With HSE06, we obtain for K2NaYCl6 (R-3) a mean electron mass of 0.49 electron masses.
With r2SCAN, we obtain for SrMg2P2O8 (P-3) a mean electron mass of 0.51 electron masses.